We ran r2SCAN on Pd2Au3Bi2 (space group P-1) and found that its 45 component of the elastic stiffness tensor in Voigt notation is 0.8 GPa, its 46 component of the elastic stiffness tensor in Voigt notation is 0.8 GPa and its 56 component of the elastic stiffness tensor in Voigt notation is 13.5 GPa.
When La₂Fe₂S₅ (space group Cmc2₁) is calculated with r2SCAN, the 11 component of the elastic stiffness tensor in Voigt notation is 144 GPa, the 12 component of the elastic stiffness tensor in Voigt notation is 62.1 GPa, the 13 component of the elastic stiffness tensor in Voigt notation is 54.0 GPa, the 22 component of the elastic stiffness tensor in Voigt notation is 129 GPa, the 23 component of the elastic stiffness tensor in Voigt notation is 45.9 GPa and the 33 component of the elastic stiffness tensor in Voigt notation is 114 GPa.
When Sc2Rh4Ir2C (space group I4/mmm) is calculated with r2SCAN, the 11 component of the elastic stiffness tensor in Voigt notation is 394 GPa, the 12 component of the elastic stiffness tensor in Voigt notation is 140 GPa, the 13 component of the elastic stiffness tensor in Voigt notation is 179 GPa, the 33 component of the elastic stiffness tensor in Voigt notation is 386 GPa, the 44 component of the elastic stiffness tensor in Voigt notation is 141 GPa and the 66 component of the elastic stiffness tensor in Voigt notation is 96.6 GPa.
When MnSe2O5 (space group Pbcn) is calculated with r2SCAN+U, the 44 component of the elastic stiffness tensor in Voigt notation is 24.5 GPa, the 55 component of the elastic stiffness tensor in Voigt notation is 43.1 GPa and the 66 component of the elastic stiffness tensor in Voigt notation is 28.8 GPa.
We ran r2SCAN on Sr₃Ir₂Ge₄ (space group C2/m) and found that its 44 component of the elastic stiffness tensor in Voigt notation is 27.6 GPa, its 55 component of the elastic stiffness tensor in Voigt notation is 35.9 GPa, its 66 component of the elastic stiffness tensor in Voigt notation is 43.5 GPa, its 15 component of the elastic stiffness tensor in Voigt notation is 9.5 GPa, its 25 component of the elastic stiffness tensor in Voigt notation is -5.5 GPa and its 35 component of the elastic stiffness tensor in Voigt notation is -13.0 GPa.
We ran r2SCAN+rVV10 on CuAuAl₂Te₄ (space group I-4) and found that its 16 component of the elastic stiffness tensor in Voigt notation is 0.2 GPa.
We ran r2SCAN on TaH2 (space group Fm-3m) and found that its 11 component of the elastic stiffness tensor in Voigt notation is 297 GPa, its 12 component of the elastic stiffness tensor in Voigt notation is 165 GPa and its 44 component of the elastic stiffness tensor in Voigt notation is 86.0 GPa.
When SrLa₂Co₃O₉ (space group C2/c) is calculated with r2SCAN+U, the 11 component of the elastic stiffness tensor in Voigt notation is 235 GPa, the 12 component of the elastic stiffness tensor in Voigt notation is 121 GPa, the 13 component of the elastic stiffness tensor in Voigt notation is 101 GPa, the 22 component of the elastic stiffness tensor in Voigt notation is 225 GPa, the 23 component of the elastic stiffness tensor in Voigt notation is 126 GPa and the 33 component of the elastic stiffness tensor in Voigt notation is 251 GPa.